compound; case; method; remark; bond length C-H [Å]; bond length C-N [Å]; height above the adsorbate-free surface's top heavy atom [Å]
amorphous SiO2 surface at a coverage of 4.1 OH per nm²; "C atom (in a molecule with no bond to the surface; bonded to 3 H and N; one of 6 alike) of intact adsorbed HfCp(NMe2)3, coverage 0.69 per nm²"; r2SCAN+rVV10; "one small patch, and a learned potential made the glass; the surface is metastable, as it has a lower form; at best metastable, as a reacted form is lower"; 1.10; 1.46; 1.9